Computed values

TiP2O6F2 in P-3 / HSE06+D3(BJ) / calculated band gap E_g: 4.89 eV
CoUP2 in P4/nmm / DFT (r2SCAN) (remark: doubtful) / V/N: 16.1 Å3/atom
LiNaBi2Se4 in P2/m / DFT (r2SCAN) / compression modulus: 40 GPa
CdZnS2 in P3m1 / DFT-PBEsol / calculated band gap E_g: 1.28 eV